First-principles data

Ho$_{2}$SiI$_{2}$ (space group R$\bar{3}$m) | HSE | ΔE$_{f}$ -1.30 eV atom⁻¹
Mn$_{2}$V$_{3}$O$_{8}$ (space group C2/m) | r2SCAN+U | ΔE$_{f}$ -2.35 eV atom⁻¹